First-principles data

Crystal; System; Theory; Remark; BE(Mo 3d5/2) relative to the Fermi edge with single-line experimental calibration [eV]; ΔBE(Mo 3d5/2) vs. the substrate peak [eV]
(110) surface of molybdenum with a 2×1 superstructure of oxygen in threefold hollows at half-monolayer coverage; "surface Mo atom (bonded to 2 O and 10 Mo, and to C of the adsorbate; 0.9 Å below the adsorbate-free surface's top heavy atom) beside intact adsorbed hexafluoroacetylacetone (enol), at a coverage of 0.89/nm²"; PBEsol ΔSCF on r2SCAN+rVV10 geometries; "its lab check passed, but had no case like this; at best metastable, as a reacted form is lower"; 228.25; 0.35